DFT results

1. strontium manganese bismuth oxide SrMn2BiO6 (I4mm, no. 107), uniaxially strained by -1.2% along [100]: DFT-r2SCAN theoretical energy band gap 0.0 eV
2. calcium cadmium zinc sulfide CaCdZnS3 (P3m1, no. 156), (0001) biaxial strain, ε_∥ = +2%, ε_⊥ = 0: DFT-HSE06 theoretical energy band gap 2.3 eV